Ca3Pd2 (R-3) | DFT (r2SCAN) | phonon energy below which half of the resistivity at 77 K lies 8.9 meV
Nb3Te4 (P6_3/m) | DFT (r2SCAN) | phonon energy below which half of the resistivity at 77 K lies 7.9 meV
NTaTi (P3m1) | DFT (r2SCAN) | phonon energy below which half of the resistivity at 77 K lies 18 meV
In3IrRhZr3 (P-6) | DFT (r2SCAN) | phonon energy below which half of the resistivity at 77 K lies 12 meV